formula; symmetry; functional; contrast for dense lines and spaces on the mask [%]; mask-induced best-focus difference between two pitches [nm]
Pr3Mg7In4; C2/m, no. 12; Meep, on r2SCAN+rVV10; 93.8; 18.7